Calculated properties

When Th2MnN4(101) in I4/mmm is calculated with DFT (r2SCAN), the surface energy is 1.62 J/m2. We ran DFT (r2SCAN) on the (100) surface of PrVO4 in I41/amd and found that its surface energy is 0.58 J/m2. We ran r2SCAN+D4 on the (201) surface of As2Se3 in C2/m and found that its surface energy is 0.22 J/m2. When Cs4CI3(01-12) in R-3m is calculated with DFT (r2SCAN), the surface energy is 0.14 J/m2. When CrCo2Ge Heusler alloy(110) is calculated with r2SCAN+rVV10, the surface energy is 2.55 J/m2. We ran r2SCAN+rVV10 on the (103) surface of MgAl2Se4 in I-4 and found that its surface energy is 0.77 J/m2. When MoCrO3(0001) in R3c is calculated with DFT (r2SCAN), the surface energy is 1.58 J/m2. When the (110) surface of MgHg7Te8 in F-43m is calculated with r2SCAN+rVV10, the surface energy is 0.28 J/m2. When CoTi4C2(110) in Cmcm is calculated with DFT (r2SCAN), the surface energy is 2.61 J/m2. When the (100) surface of KNaW2O6 in P4/mmm is calculated with DFT (r2SCAN), the surface energy is 1.13 J/m2. We ran DFT (r2SCAN) on Tc4MoLa5LiKO18(001) in Pc (remark: may be polar) and found that its surface energy is 1.40 J/m2. We ran r2SCAN+rVV10 on WMgNa4O6(11-1) in C2/c (remark: may be polar) and found that its surface energy is 1.18 J/m2. When V4KS8(0001) in P-6m2 is calculated with DFT (r2SCAN), the surface energy is 0.20 J/m2. When Cs2XeF6(100) in Cmce is calculated with DFT (r2SCAN), the surface energy is 0.02 J/m2. When the (100) surface of CuSi2N3 in Imm2 is calculated with DFT (r2SCAN), the surface energy is 2.23 J/m2. We ran DFT (r2SCAN) on RuFe(10-12) in P6_3/mmc and found that its surface energy is 2.43 J/m2. When Fe3MnNb2(11-20) in P6_3/mmc is calculated with DFT (r2SCAN), the surface energy is 2.62 J/m2. We ran DFT (r2SCAN) on Hf2Se3(111) in Fddd and found that its surface energy is 0.57 J/m2. We ran DFT (r2SCAN) on WNbAlMgN4(210) in Pbcm and found that its surface energy is 2.48 J/m2. We ran DFT (r2SCAN) on ZrSc3O(010) in Cm and found that its surface energy is 1.51 J/m2. We ran r2SCAN+rVV10 on Fe2Nb(11-21) in P6_222 (remark: perhaps lowered by a distortion) and found that its surface energy is 2.30 J/m2. We ran r2SCAN+rVV10 on NiCo2(0001) in P-3m1 and found that its surface energy is 2.51 J/m2. When the (10-10) surface of MoRu3 in P63/mmc is calculated with DFT (r2SCAN), the surface energy is 2.73 J/m2. When the (100) surface of Fe4CoRh3 in Im-3m is calculated with DFT (r2SCAN), the surface energy is 2.40 J/m2. We ran DFT (r2SCAN) on Fe2MnNi3O8(121) in Imma and found that its surface energy is 1.65 J/m2. We ran r2SCAN+D4 on Au3AsSe4(110) in I-42m and found that its surface energy is 0.15 J/m2. When rock-salt niobium mononitride(100) is calculated with DFT (r2SCAN), the surface energy is 1.22 J/m2. When magnesium antimonide(100) in P4_2/nmc is calculated with DFT (r2SCAN), the surface energy is 0.48 J/m2. We ran DFT (r2SCAN) on ordered Mg0.5Zn0.5Se(11-20) in P3m1 and found that its surface energy is 0.44 J/m2. We ran r2SCAN+rVV10 on VSBr(010) in Pmmn and found that its surface energy is 0.14 J/m2. We ran r2SCAN+U on LTT NiPr2O4(111) and found that its surface energy is 1.17 J/m2. When Nb2RuBa2KO9(01-12) in P-3m1 is calculated with DFT (r2SCAN), the surface energy is 1.13 J/m2.